compound & symmetry & system & method & remark & result \\
\hline
Fe2PtNi & Pmmm & - & DFT (LDA) & - & mean atomic volume 12 A^3/atom \\
rhombohedral ordered GaP₀.₆As₀.₄ & R3m, No. 160 & - & DFT (LDA) & doubtful: it includes the strain energy of another functional's geometry & ΔHf -0.3 eV per atom \\
orthorhombic ordered HfGe₀.₅Si₀.₅O₄ & Cmmm, No. 65 & - & DFT-PBE & without LO-TO splitting & maximum zone-center phonon frequency (no LO-TO splitting) 803 1/cm \\
monoclinic WSeTe & Cm, No. 8 & biaxially strained by +1.6% in the (001) plane & rVV10 & - & hole eff. mass (directional harmonic avg.) 1.203 m0; energy difference ΔE with respect to the unstrained lattice 3.669 meV per atom; mean biaxial stress (tension positive) 1.453 GPa \\
Al2TaNbO8 & Cm & +1.2% biaxial strain in the (010) plane & HSE06@PBE & - & calculated Eg (direct) 5.904 eV \\
trigonal lanthanum lutetium oxide (LaLuO₃) & P3m1, No. 156 & under uniaxial strain of +1% in the [0001] direction & DFT (r2SCAN) & - & energy difference ΔE with respect to the unstrained lattice 0.391 meV per atom; tension-positive uniaxial stress 1.168 GPa \\
ZnCdSSe & R3m & - & DFT (LDA) & - & hole eff. mass (directional harmonic avg.) 0.230 m0 \\
hexagonal TeP₂ & P6₃/mmc, No. 194 & at the lattice parameters of WP₂ & PET-OMAD-S (machine-learned potential) & - & lowest zone-centre optic mode frequency (negative when imaginary) -114.3 1/cm \\
monoclinic Ta₃VN₄O₄ & Cm, No. 8 & under uniaxial strain of +1.5% in the [010] direction & DFT-PBEsol & - & energy difference ΔE with respect to the unstrained lattice 2.252 meV per atom; tension-positive uniaxial stress 4.009 GPa \\
monoclinic sodium bismuth oxide (NaBiO₂) & C2/c, No. 15 & - & HSE06@PBE & - & calculated VBM–CBM gap 2.0 eV \\
Bi2RuFeO6 & P4/mmm & - & optB88-vdW & doubtful: it includes the strain energy of another functional's geometry & ΔHf -1.2 eV per atom \\
orthorhombic ordered Sn₀.₅Si₀.₂₅Ge₀.₂₅O₂ & Immm, No. 71 & - & DFT-PBE & - & hole eff. mass (directional harmonic avg.) 1.421 m0; G_VRH 108.0 GPa; E_VRH 275.4 GPa; Hill-averaged Poisson ratio 0.274; longitudinal wave velocity of the polycrystalline aggregate 7.583 km/s \\